DFT results

[r²SCAN] cubic Rb₂Sn₂Te₃ [I2₁3, No. 199]: bulk modulus = 7 GPa
[phonons at Γ and the response to a field (r²SCAN)] CsYTe2 [R-3m], temperature: 900, bands: hse06, carriers: holes, doping: 19: total (electronic + ionic) dielectric constant passed to AMSET = 11.6, effective polar-mode energy Epo = 19 meV
[r²SCAN] Nb4NiGe [I422], (112) surface, no spin: electron work function = 4.01 eV
[r²SCAN] trigonal Na₂Co₂PtTe₆ [P3̄1m, No. 162], (0001) facet, spin polarisation off: γ_surf = 0.28 J m⁻²
[PBEsol] Tc5Si3 [I4/mcm], (321) surface: γ_surf = 2.58 J m⁻²
[optB86b-vdW] monoclinic boron monosulfide [P2/m, No. 10]: magnetic moment per atom = 0.00 μ_B/atom
[r²SCAN+rVV10] orthorhombic CsGa₃Sb₄ [C222, No. 21], (010) facet (remark: may be polar): γ_surf = 0.70 J m⁻²
[r²SCAN] Rb3Zn4As4I [P4/mmm], (104) surface: γ_surf = 0.32 J m⁻²
[r²SCAN+U] rhombohedral Cu₅Co₄AlO₁₀ [R3̄m, No. 166]: heat of formation = -1.32 eV/atom
[r²SCAN] Laves phase Mg₂Ir₃Si, (101̄2) facet: electron work function = 4.17 eV
[an optimally tuned hybrid (PBE-based, with a spin-orbit correction)] tetragonal barium orthotellurate [I4/m, No. 87]: calculated energy difference ΔEg between the smallest direct and fundamental band gaps using the optimally tuned (OT) hybrid = 0.04 eV
[r²SCAN+rVV10] monoclinic Li₃PbBi₃ZnCl₁₆ [P2, No. 3]: magnetic moment per atom = 0.00 μ_B/atom
[r²SCAN] VS2 [I-42d]: heat of formation = -0.80 eV/atom
[r²SCAN] orthorhombic AgIr₃O₈ [Cmmm, No. 65]: heat of formation = -0.71 eV/atom
[r²SCAN with the gap of G₀W₀@r²SCAN, with independent particles] triclinic Pb₃Ti₄SnW₄O₂₄ [P1, No. 1], gap: G0W0, wavelength: 532, pitch: 239, height: 266: refractive index n of the film at 532 nm = 2.52, Im(ñ) of the film at 532 nm = 0.00
[r²SCAN] tetragonal hafnium germanate [I4₁/amd, No. 141], (100) facet: γ_surf = 1.03 J m⁻²
[PBEsol, with HSE06's band energies] MgSnN2 [I-42d]: share of electron resistivity from LA and TA phonon scattering (nearest 5%) = 25 %, electron transport lifetime τtr = 140 fs, electron mobility along the highest-mobility axis (full matrix elements) = 1300 cm² V⁻¹ s⁻¹, abs(S) at ne = 10¹⁸ cm⁻³ (same model) = 250 μV K⁻¹, DOS effective mass m*d of electrons with HSE06 band energies = 0.19 m_0, basal-plane electron mobility (tetragonal, trigonal or hexagonal crystal) = 1300 cm² V⁻¹ s⁻¹
[r²SCAN] LaCuO3 [R-3c], (11-20) surface: γ_surf = 1.20 J m⁻²
[r²SCAN+rVV10] orthorhombic HgGeS [Imm2, No. 44]: heat of formation = -0.14 eV/atom
[strained cells' stresses (r²SCAN+rVV10)] orthorhombic RbNbSe₃ [P2₁2₁2₁, No. 19], temperature: 600, bands: hse06, carriers: electrons, doping: 19: input longitudinal modulus for the AMSET calculation = 47 GPa
[r²SCAN+D4] rhombohedral W₄P₃Te₂ [R3m, No. 160]: cell volume per atom = 17.8 Å³ per atom
[r²SCAN] tetragonal Na₄ScAs [P4/nmm, No. 129], (111) facet: γ_surf = 0.35 J m⁻²
[ensemble Monte Carlo (on r²SCAN's valleys corrected by HSE06)] KSi3As3 [Pmn21], bands: hse06, direction: fastest, kelvin: 300, field: 100, length: 50 (remark: with couplings borrowed from higher states): peak electron drift velocity = 1.07 10⁷ cm/s, E-field to attain 90% of max. electron velocity = 78 kV/cm, electron vd (100 kV/cm) = 1.03 10⁷ cm/s, ensemble-averaged electron energy at a field strength of 100 kV/cm = 0.122 eV, transient electron drift velocity averaged over the initial 50 nm at 100 kV/cm = 1.09 10⁷ cm/s, MC-simulated electron mobility μn along the applied field = 220 cm² V⁻¹ s⁻¹
[r²SCAN] tetragonal LaZn₁₀Al [I4₁/amd, No. 141], (312) facet: γ_surf = 1.09 J m⁻²